Computed values

## (01-2)-oriented As2F12Pd surface (P-1, No. 2), 2 F termination above 4 F
r2SCAN+rVV10 results
surface energy σ: 0.26 J m-2

## (0001)-oriented MnO24P6Ti4 surface (R-3, No. 148), Ti termination above 3 O
r2SCAN+U results
surface energy σ: 0.59 J m-2

## LaScF6 (Fm-3m), (100) surface, ending in F over LaScF4
r²SCAN results
surface energy σ: 0.60 J m-2

## (10-10)-oriented CGeMn2 surface (P6_3/mmc, No. 194), Ge (out of Mn2Ge) termination above 2 Mn (out of Mn2Ge) and 2 C
r²SCAN results
surface energy σ: 1.35 J m-2

## (101)-oriented CrFe6Ge surface (P4/mmm, No. 123), half a layer of CrGe termination above 2 Fe
r²SCAN results
surface energy σ: 2.17 J m-2

## (101)-oriented Ruddlesden–Popper FFeO3Sr2 surface, half a layer of Fe2O2 termination above OF
r2SCAN+U results
surface energy σ: 0.85 J m-2

## (100)-oriented Cu2Se2SnTe2Zn surface (C2, No. 5), half a layer of Cu termination above TeSe
r2SCAN+rVV10 results
surface energy σ: 0.45 J m-2

## (10-2)-oriented La3O3Sb surface (C2/m, No. 12), 2 O termination above LaO
r²SCAN results
surface energy σ: 0.76 J m-2

## (100)-oriented double perovskite MgO6ReSr2 surface, O termination above O
r²SCAN results
surface energy σ: 1.16 J m-2

## (001)-oriented BaO7Si2Zn2 surface (Cmcm, No. 63), half a layer of Zn termination above 2 O
r²SCAN results
surface energy σ: 1.00 J m-2

## (001)-oriented orthorhombic NiSiTi surface (Pnma, No. 62), Ni termination above Si
r²SCAN results
surface energy σ: 2.72 J m-2

## (103)-oriented Cr2Si2Y surface (I4/mmm, No. 139), Cr termination above Si
r²SCAN results
surface energy σ: 1.62 J m-2

## (100)-oriented beta-GeN2Sr2 surface, GeN2Sr2 termination above GeN2Sr2
r²SCAN results
surface energy σ: 0.49 J m-2

## Sr2TmTaO6 (P21/c), (010) surface, ending in O over O and SrO
r²SCAN results
surface energy σ: 1.37 J m-2

## (001)-oriented BeSe4Zn3 surface (I-42m, No. 121), half a layer of Zn termination above 2 Se
r²SCAN results
surface energy σ: 0.68 J m-2

## (110)-oriented Rb2Se2Te surface (Cmc2_1, No. 36), Rb termination above Se and Te
r2SCAN+rVV10 results
surface energy σ: 0.30 J m-2